r2SCAN meta-GGA run on Rh1 Ru1 Ta1 Zn1(110) [F-43m, cubic], terminated by Rh1 Ru1 Ta1 Zn1 over Rh1 Ru1 Ta1 Zn1 finished: outward relaxation of surface Ta atoms relative to the slab center = -0.11 Å, outward relaxation of surface Ru atoms relative to the slab center = -0.08 Å, outward relaxation of surface Rh atoms relative to the slab center = -0.08 Å, outward relaxation of surface Zn atoms relative to the slab center = 0.24 Å
r2SCAN meta-GGA run on Er1 Pd1 Sn1(10-10) [P-62m, hexagonal], terminated by half a plane of Er1 Pd1 Sn1 over Sn finished: outward relaxation of surface Pd atoms relative to the slab center = -0.24 Å, outward relaxation of surface Er atoms relative to the slab center = -0.30 Å, outward relaxation of surface Sn atoms relative to the slab center = 0.20 Å
r2SCAN meta-GGA run on WO3 (tungsten(VI) oxide) [Pbcm, orthorhombic], (001) face, terminated by half a plane of O over WO2 finished: outward relaxation of surface O atoms relative to the slab center = 0.17 Å
r2SCAN+rVV10 run on Ag1 Bi1 Sr1(10-12) [P63/mmc, hexagonal], terminated by AgBi over 2 Sr finished: outward relaxation of surface Ag atoms relative to the slab center = -0.85 Å, outward relaxation of surface Bi atoms relative to the slab center = 0.06 Å
r2SCAN meta-GGA run on PdCrO2 [R-3m], (01-12) surface, ending in O over PdCr finished: outward relaxation of surface O atoms relative to the slab center = -0.04 Å
r2SCAN meta-GGA run on Ag1 La2 Sn2(20-1) [C2/m, monoclinic], terminated by La over Sn, La and Sn finished: outward relaxation of surface La atoms relative to the slab center = -0.24 Å
r2SCAN+rVV10 run on Rb2MoS4 [Pnma], (101) surface, ending in Rb over 2 S, S, Mo, Rb, RbS2 and S finished: outward relaxation of surface Rb atoms relative to the slab center = -0.31 Å
r2SCAN meta-GGA run on KLi3GeO4 [P-1], (001) surface, ending in O over O and Li finished: outward relaxation of surface O atoms relative to the slab center = -0.18 Å
r2SCAN meta-GGA run on YScCu [Pnma], (100) surface, ending in Cu over Sc finished: outward relaxation of surface Cu atoms relative to the slab center = -0.36 Å
r2SCAN meta-GGA run on ZrAl3-type Pd3In(114), terminated by Pd3In over Pd3In finished: outward relaxation of surface Pd atoms relative to the slab center = -0.05 Å, outward relaxation of surface In atoms relative to the slab center = 0.02 Å
r2SCAN+U run on pyroxmangite (manganese metasilicate) [P-1, triclinic], (01-1) face, terminated by O (out of MnSiO4) over Mn, O, MnSiO3 (out of MnSiO4), O, MnSi, MnO2, 2 O, MnSi2O2, O, MnO3 and MnSi2 finished: outward relaxation of surface O atoms relative to the slab center = 0.08 Å
r2SCAN+rVV10 run on MgHgCd2Se4 [I-42m], (001) surface, ending in half a plane of Cd over 2 Se finished: outward relaxation of surface Cd atoms relative to the slab center = -1.35 Å
r2SCAN meta-GGA run on Ge1 S4 Sc2(001) [Pnma, orthorhombic], terminated by S over Ge finished: outward relaxation of surface S atoms relative to the slab center = 0.01 Å
r2SCAN meta-GGA run on Gd2 O15 W4(011) [P21/c, monoclinic], terminated by O over 2 O finished: outward relaxation of surface O atoms relative to the slab center = -0.05 Å
r2SCAN meta-GGA run on Pt5AlP [P4/mmm], (001) surface, ending in half a plane of P over 2 Pt finished: outward relaxation of surface P atoms relative to the slab center = -0.29 Å
r2SCAN+U run on bonshtedtite (sodium iron carbonophosphate), (010) face, terminated by half a plane of Na over O finished: outward relaxation of surface Na atoms relative to the slab center = -0.10 Å
r2SCAN meta-GGA run on face-centered cubic palladium(100), terminated by Pd over Pd finished: outward relaxation of surface Pd atoms relative to the slab center = -0.04 Å
r2SCAN meta-GGA run on B2 Mg1 O6 Sr2(20-1) [C2/m, monoclinic], terminated by BO over Sr finished: outward relaxation of surface B atoms relative to the slab center = -0.23 Å, outward relaxation of surface O atoms relative to the slab center = 0.08 Å
r2SCAN+rVV10 run on La2 Pd1 Sb2(10-10) [P63mc, hexagonal], terminated by La (out of La2Sb) over half a plane of Pd2Sb2, LaSb (out of La2Sb) and La2Sb finished: outward relaxation of surface La atoms relative to the slab center = -0.27 Å
r2SCAN+rVV10 run on CsCeSiS4 [Pnma], (110) surface, ending in S (out of 3 S) over Cs, 2 S (out of 3 S), Si, CeS, CeS, Si and 3 S finished: outward relaxation of surface S atoms relative to the slab center = -0.25 Å
r2SCAN meta-GGA run on B4 Sc1(110) [P4/mbm, tetragonal], terminated by half a plane of Sc2B2 over B finished: outward relaxation of surface Sc atoms relative to the slab center = -0.34 Å, outward relaxation of surface B atoms relative to the slab center = -0.79 Å
r2SCAN meta-GGA run on ZrCuGe2 [P4/nmm], (112) surface, ending in Ge over Zr2Cu2Ge2 finished: outward relaxation of surface Ge atoms relative to the slab center = 0.11 Å
r2SCAN meta-GGA run on Cu1 O6 Rh1 Sr3(010) [C2/c, monoclinic], terminated by Sr2O2 over Sr finished: outward relaxation of surface Sr atoms relative to the slab center = -0.15 Å, outward relaxation of surface O atoms relative to the slab center = 0.00 Å
r2SCAN meta-GGA run on orthorhombic barium metaniobate(001) [C2221, orthorhombic], terminated by half a plane of O over O finished: outward relaxation of surface O atoms relative to the slab center = 0.17 Å
r2SCAN+rVV10 run on P1 Pt1 S4(101) [P-1, triclinic], terminated by S over S and 2 S finished: outward relaxation of surface S atoms relative to the slab center = 0.03 Å
r2SCAN meta-GGA run on ScNi2P2 [I4/mmm], (101) surface, ending in P over Ni finished: outward relaxation of surface P atoms relative to the slab center = -0.04 Å
r2SCAN meta-GGA run on Ag2 Ba1 S4 V1(001) [I222, orthorhombic], terminated by Ag over 2 S finished: outward relaxation of surface Ag atoms relative to the slab center = -0.28 Å
r2SCAN+rVV10 run on HgCdSe2 [Cm], (010) surface, ending in HgCdSe2 over HgCdSe2 finished: outward relaxation of surface Hg atoms relative to the slab center = -0.58 Å, outward relaxation of surface Cd atoms relative to the slab center = -0.55 Å, outward relaxation of surface Se atoms relative to the slab center = 0.22 Å
r2SCAN meta-GGA run on Ag1 La2 Ni1 Zn1(10-1) [P21/m, monoclinic], terminated by La over Ag finished: outward relaxation of surface La atoms relative to the slab center = 0.12 Å
r2SCAN+rVV10 run on Ba2 Si1 Te4(010) [P21/m, monoclinic], terminated by Te over Ba2SiTe2 finished: outward relaxation of surface Te atoms relative to the slab center = -0.07 Å
r2SCAN meta-GGA run on As2 Rh5 Sr1(100) [Immm, orthorhombic], terminated by As2 Rh5 Sr1 over As2 Rh5 Sr1 finished: outward relaxation of surface As atoms relative to the slab center = 0.03 Å, outward relaxation of surface Sr atoms relative to the slab center = 0.11 Å, outward relaxation of surface Rh atoms relative to the slab center = -0.15 Å
r2SCAN+rVV10 run on 1T-silicon ditelluride(0001), terminated by Te over Si finished: outward relaxation of surface Te atoms relative to the slab center = 0.04 Å